compound & symmetry & theory & maximum on-site magnetic moment [Bohr magnetons] & magnetization [T] & energetic preference for ferromagnetism over the lowest-lying alternative ordering [meV per magnetic atom] \\
\hline
Mg$_{2}$Cr(PO$_{4}$)$_{2}$ & P2$_{1}$/c, no. 14 & r²SCAN+U & 3.19 & 0.00 & -2 \\
AgMnCrF6 & R3 & DFT (PBE) & 4.11 & 0.73 & 12 \\
K2LiCrCl6 & P-3m1 & r²SCAN+U & 2.74 & 0.00 & -2 \\
NaMn$_{4}$O$_{8}$ & P4$_{2}$/m, no. 84 & HSE06 hybrid DFT & 3.25 & 0.00 & -27 \\